Computed values

crystal  symmetry  system  functional  result
hafnia (HfO2)  Pca21  silicon dopant on a hafnium site, C1 geometry, q = -1  r²SCAN  mean Si–O distance (defect Si to 3 O neighbours) 1.694 Å; net integrated spin magnetization 1 μB
cubic yttria  Ia-3  defect pair of a fluorine dopant on an oxygen site and a silicon dopant on an yttrium site, C1 geometry, q = 0  r²SCAN  mean Si–O distance (defect Si to 3 O neighbours) 1.702 Å; mean F–Y distance (defect F to 2 Y neighbours) 2.265 Å; net integrated spin magnetization 0 μB